First-principles data

amorphous SiO₂ surface model (OH coverage = 4.1 nm⁻²), band of the skeletal bend at N bonded to two C and Hf (mixed with the skeletal bend at Hf bonded to two N and two O; 2 modes per cell) at the reacting site after the step O-H* + O-Hf(NEtMe)3* → (O)2Hf(NEtMe)2* + HNEtMe (earlier: Hf(NEtMe)4 binds at O-H and loses NEtMe as HNEtMe), cell area 1.5 nm²; rev-vdW-DF2 (remark: not checked against measurements; one small patch, and a learned potential made the glass; the product may have lower forms); integrated IR absorption intensity per cell, polarised along the surface normal: 7.5 km/mol
H-passivated Si(111) surface with one H bonded to each top-layer Si, band of the Si-H stretch of SiH bonded to three Si (one mode per cell) at the reacting site before the step Si-H* + HfCl4 → Si-HfCl3* + HCl, cell area 1.2 nm²; r²SCAN+rVV10 (remark: not checked against measurements; this method's intensities are noisy on Si and Ge, and weak ones by twofold or more); integrated IR absorption intensity per cell, polarised along the surface normal: 15 km/mol